K2LiAlH6 in Fm-3m, at 3 GPa
functional: M06-2X
theoretical minimum direct band gap: 6.855 eV

BaAuInGe2 (barium gold indium germanide) in #107
functional: HSE06
theoretical bandgap energy: 0.00 eV

ordered In0.5Ga0.5S0.75Se0.25 in #160
functional: optB88-vdW
cell volume per atom: 25.7 Å³ per atom

BeCd3Se2Te2 in Fmm2
functional: SG4
remark: doubtful
average ε_∞: 8.224
long-wavelength index of refraction (isotropic average): 2.868

CsNaGe2F6 in Pm
functional: HSE06+BSE
binding energy of the lowest zero-momentum exciton: 1.894 eV
energy of the first bright exciton: 3.268 eV
n(589 nm) with excitonic effects: 1.655

K2PtSe2 (potassium platinum selenide) in #71, +1.5% [100]/[010] shear strain
functional: TPSS
theoretical bandgap energy: 1.03 eV

CoPt2Pd intermetallic in #123
functional: HSE06
cell volume per atom: 14.6 Å³ per atom

BaZn2Ge2 (barium zinc germanide) in #139
functional: HSE06
theoretical bandgap energy: 0.00 eV